DFT results

Crystal	Symmetry	Theory	Remark	Frequency of the lowest Γ-point optical mode (negative values denote imaginary frequencies) [cm^-1]
KTlAu2Te2	P-3m1, trigonal	PET-MAD-S 1.6 (machine-learned potential)	-	31.92
GdCu2Ge2	I4/mmm, tetragonal	PBEsol	-	61.81
CaLa3Pt2	Pmc2_1, orthorhombic	r²SCAN	-	36.71
BaGa5	P6/mmm, hexagonal	MACE-MPA-0 (machine-learned potential)	-	38.09
CoNi3	Imm2, orthorhombic	MEAM (force field)	-	158.7
Sc4ZrNi5	P4/mmm, tetragonal	PBEsol	-	56.64
Ti2IrSi2	P4/mbm, tetragonal	PBEsol	-	82.57
Pb3CdSnTe5	Cm, monoclinic	PBEsol	doubtful: it relaxed to a cell whose proportions differ from the given one's by over 8%	33.59
Y2Ni2Te	P-6m2, hexagonal	PBEsol	-	86.40
TiAl12	Im-3	PET-OMat-S (machine-learned potential)	-	126.7
V2CdCl6	C2/m, monoclinic	rVV10	not the ground state	45.24
FeAuSb4	P2/m, monoclinic	PBEsol	-	79.57